Calculated properties

ωB97X-D3(BJ) predicts that gaseous PbO2⁺ (doublet, rearranged, cation of: lead dioxide) has a d$_{min}$(Pb–O) of 2.217 angstrom and an angle between two Pb–O bonds of 35 degrees.